crystal & symmetry & system & functional & result \\
\hline
Y3Mg2Pd3 & P63/mcm & - & r2SCAN & highest Pd NQR frequency 44.6 MHz \\
MgNb₂V₂O₈ & C2 & - & HSE06 & theoretical Eg (direct) 2.21 eV \\
BaPd3Pt2 & P6/mmm & - & r2SCAN & volume-normalised absorption cross-section of a small spherical particle in water over 400–700 nm 16 μm²/μm³; volume-normalised absorption cross-section of a small spherical particle in water over 700–1350 nm 4.3 μm²/μm³ \\
Y3Nb3Ru10B4 & Amm2 & 99Ru Mössbauer spectrum & r2SCAN & average isomer shift relative to Ru metal -0.15 mm/s \\
Ca₂Cu₂US₅ & C2/m & - & r2SCAN & theoretical bandgap energy 0.68 eV \\
Sc₃Zr₂In₄ & C2/m & - & r2SCAN & In 5p electron count per atom (filled states) 2.4; centre of gravity of the occupied In 5p states with respect to the Fermi energy -2.52 eV \\
Mo5GeB2 & I4/mcm & - & r2SCAN & mean Bader effective charge QB of Mo 0.55 e; mean Bader effective charge QB of Ge -0.85 e; mean Bader effective charge QB of B -0.95 e \\
CsCmSe₂ & R3̄m & - & r2SCAN+rVV10 & conduction-band effective mass 0.53 m₀ \\
Ni₉RhPt₂ & P4/mmm & - & r2SCAN & closest Ni–Ni contact distance 2.53 angstrom; minimum Ni–Rh interatomic distance 2.53 angstrom; minimum Ni–Pt interatomic distance 2.55 angstrom \\
ZrZn2In & P4/mmm & - & r2SCAN & color coordinate L* 75; a* (CIELAB colour) -5; b* value -1; C*ab 5 \\
RbTlMoS₄ & Cmcm & - & HSE06 & theoretical Eg (direct) 1.44 eV; theoretical band gap including spin-orbit coupling 1.27 eV; theoretical direct band gap with SOC 1.41 eV \\
RbMnP & P4/nmm & - & r2SCAN+rVV10 shifted to the HSE06 gap & zero-frequency electronic refractive index 2.68; high-frequency dielectric constant ε∞ 7.19; 589 nm refractive index 3.29; long-wavelength birefringence 0.250; Δn at 589 nm 0.583; lowest photon energy with direct absorption coefficient α_dir ≥ 1 μm⁻¹ 1.98 eV \\
Ta₄Nb₂Zn₃C₃ & C2/c & - & r2SCAN & intraband plasma frequency 2.41 eV; rms electron group velocity at EF 3.56 ×10⁵ m/s; figure of merit ρ0λ 33.6 ×10⁻¹⁶ Ω m²; ωp,min 2.35 eV; ωp,max 2.54 eV; ρλ product along the best axis 31.3 ×10⁻¹⁶ Ω m² \\
C₂₄H₂₄O₁₈Yb₂ & P1̄ & - & r2SCAN+rVV10 & second-order elastic constant C45 -4.4 GPa; second-order elastic constant C46 2.4 GPa; second-order elastic constant C56 -1.5 GPa \\
Sr₂Au₃Ga₂ & Cmcm & - & r2SCAN & ΔHf -0.70 eV atom⁻¹ \\
Ta₂IrGa₃ & P6₃/mmc & 193Ir Mössbauer spectroscopy & r2SCAN & isomer shift (IS) at the Ir site relative to Ir metal -0.09 mm/s \\
Rb₂CrTe₃O₁₂ & R3̄m & - & r2SCAN & theoretical Eg (direct) 0.58 eV; theoretical band gap including spin-orbit coupling 0.41 eV \\
Tl₂InUTe₄ & P2/m & - & r2SCAN+rVV10 & total DOS at the Fermi energy calculated with SOC 0.31 per eV per atom \\
K₃PaV₂O₈ & C2/m & - & r2SCAN & size of the spin moment per vanadium atom with spin-orbit interaction included 0.62 μ_B \\
Cs₆CdF₈ & R3̄ & - & r2SCAN + SOC & valence-band spin splitting Δv 0.00 meV; k-linear spin-splitting coefficient of the valence band 0.00 eV Å; CB spin splitting 0.00 meV; conduction-band spin-splitting coefficient α 0.00 eV Å \\
La4GeTeS2 & P2/m & - & r2SCAN+rVV10 & centre of gravity of the occupied Ge 4p states with respect to the Fermi energy -1.38 eV; Te 5s electron count per atom (filled states) 1.5; centre of gravity of the occupied Te 5s states with respect to the Fermi energy -11.95 eV; Te 5p electron count per atom (filled states) 4.3; centre of gravity of the occupied Te 5p states with respect to the Fermi energy -3.67 eV; S 3p electron count per atom (filled states) 4.6 \\
CsClO₂ & Cmcm & - & r2SCAN & zz component of the Cs electric-field-gradient tensor in its principal axis system -5.72 ×10²¹ V/m²; (Vxx − Vyy)/Vzz at the Cs site 0.60; modulus of the cesium nuclear quadrupole coupling e²Qq/h 0.474 MHz; highest Cs NQR frequency 0.098 MHz; zz component of the Cl electric-field-gradient tensor in its principal axis system -48.7 ×10²¹ V/m²; (Vxx − Vyy)/Vzz at the Cl site 0.50 \\
C₂H₆N₂O & P2₁2₁2₁ & - & r2SCAN+rVV10 & C 2p electron count per atom (filled states) 2.6; VBM-referenced center of mass of the occupied C 2p partial DOS -5.25 eV; H 1s electron count per atom (filled states) 0.5; VBM-referenced center of mass of the occupied H 1s partial DOS -6.19 eV; O 2p electron count per atom (filled states) 4.5; VBM-referenced center of mass of the occupied O 2p partial DOS -4.44 eV \\
CoF₂ & Pbcn & - & r2SCAN+U & mean Co spin moment together with the spin it induces in its surroundings 3 μ_B \\